Simulation summary

HSE06-D3(BJ)//r2SCAN+rVV10 run on Y2O3 (bixbyite), (111) surface, no adsorbates, reaction YCl3* + en(g) → YCl3(en)* (en = ethylenediamine) at a top Y atom (originally bonded to 5 O), 1.94 nm² supercell (remark: not checked against measurements; a state may be metastable) finished: ΔE_uptake of the ligand = -0.80 eV
rev-vdW-DF2//r2SCAN+rVV10 run on amorphous ZrF4 model, reaction Zr* + CO(g) → Zr(CO)* at a top Zr atom (originally bonded to 6 F), 1.39 nm² supercell (remark: not checked against measurements; one site of one small amorphous model) finished: ΔE_uptake of the ligand = -0.25 eV